DFT results

When Ta replacing Hf (Ta_Hf) in ferroelectric orthorhombic hafnium oxide (charge -2, spin 1/2, about C1 symmetry, nucleus: O with 4 Hf at 2.13 to 2.25 Å, 3.67 Å from the atom with the most spin) is calculated with PBEsol on HSE06 geometries (remark: this charge is never the stable one; the electron may be partly the host's own), the isotropic ¹⁷O hyperfine coupling a is -4.99 MHz, the axial ¹⁷O hyperfine coupling b (A∥ = a + 2b) is -1.56 MHz, the quadrupole coupling eQVzz/h of ¹⁷O is -1.50 MHz and the net spin on the atom (in its Voronoi cell) is 0.024 electrons. We ran PBEsol on HSE06 geometries on Na on Al's site in α-Al2O3 [R-3c] (charge +1, spin 3/2, about C3 symmetry, nucleus: O with 3 Al at 1.86 to 1.96 Å and 1 Na at 2.12 Å, with the most spin, mean of 3 alike) (remark: the ground state is unsure) and found that its isotropic ¹⁷O hyperfine coupling a is -9.08 MHz, its axial ¹⁷O hyperfine coupling b (A∥ = a + 2b) is -25.4 MHz, its quadrupole coupling eQVzz/h of ¹⁷O is -6.94 MHz and its net spin on the atom (in its Voronoi cell) is 0.478 electrons. When La on Hf's site next to a vacancy of O in HfZrO4 [Pc] (polar orthorhombic phase, Hf and Zr in alternate (001) planes, charge -2, spin 1/2, on the O site with 2 Hf and 1 Zr at a mean 2.11 Å, about C1 symmetry, nucleus: O with 2 Zr at 2.04 to 2.12 Å and 1 Hf at 2.07 Å, 6.22 Å from the atom with the most spin) is calculated with DD-PBE0 on HSE06 geometries, the isotropic ¹⁷O hyperfine coupling a is -6.72 MHz, the axial ¹⁷O hyperfine coupling b (A∥ = a + 2b) is -2.88 MHz, the quadrupole coupling eQVzz/h of ¹⁷O is 1.23 MHz and the net spin on the atom (in its Voronoi cell) is 0.037 electrons. We ran DD-PBE0 on HSE06 geometries on Tc replacing Zr (Tc_Zr) in monoclinic zirconia (charge -1, spin 1, about C1 symmetry, nucleus: O with 3 Zr at 2.09 to 2.16 Å, 2.71 Å from the atom with the most spin) and found that its isotropic ¹⁷O hyperfine coupling a is -13.1 MHz, its axial ¹⁷O hyperfine coupling b (A∥ = a + 2b) is -2.64 MHz, its quadrupole coupling eQVzz/h of ¹⁷O is 1.48 MHz and its net spin on the atom (in its Voronoi cell) is 0.040 electrons.